First-principles data

Ga2AlAsN2 (space group C2221) | PBEsol (remark: without LO-TO splitting) | ω_max(Γ) 623 1/cm
Mn₆FeInO₂ (space group Fm3̄m, cubic), -2.4% (001) biaxial strain | PBEsol | net magnetization 1.94 μ_B/atom